Calculated properties

r²SCAN gives Sr on Hf's site next to interstitial H in HfZrO4 (space group Pc) (polar orthorhombic phase, Hf and Zr in alternate (001) planes, charge -3) (remark: such values missed their lab check, which had only other elements; the frozen core may make Hf's shifts 10 to 20% too large) a defect-induced change in the 4f binding energy of one hafnium atom 2.6 Å from the center of the defect (initial-state model, relative to the perfect crystal) of -0.37 eV and a defect-induced change in the 4f binding energy of one hafnium atom 3.7 Å from the center of the defect (initial-state model, relative to the perfect crystal) of -0.35 eV. r²SCAN gives Zr on Hf's site next to interstitial Cu in monoclinic HfO2 (space group P21/c) (charge +3) (remark: such values missed their lab check, which had only other elements) a defect-induced change in the 4f binding energy of one hafnium atom 2.4 Å from the center of the defect (initial-state model, relative to the perfect crystal) of 0.74 eV, a defect-induced change in the 4f binding energy of one hafnium atom 2.7 Å from the center of the defect (initial-state model, relative to the perfect crystal) of 0.84 eV, a defect-induced change in the 4f binding energy of one hafnium atom 3.9 Å from the center of the defect (initial-state model, relative to the perfect crystal) of 0.70 eV and a defect-induced change in the 4f binding energy of one hafnium atom 4.2 Å from the center of the defect (initial-state model, relative to the perfect crystal) of 0.80 eV. r²SCAN gives a Bi substitutional on Hf in hafnon (HfSiO4) (charge +1) (remark: such values missed their lab check, which had only other elements) a defect-induced change in the 4f binding energy of one hafnium atom 3.7 Å from the center of the defect (initial-state model, relative to the perfect crystal) of 0.27 eV.